Simulation summary

With DFT-HSE06, we obtain for orthorhombic C1 Hf4 N3 (space group Cmmm) (remark: doubtful: it includes the strain energy of another functional's geometry) a formation energy of -1.75 eV per atom.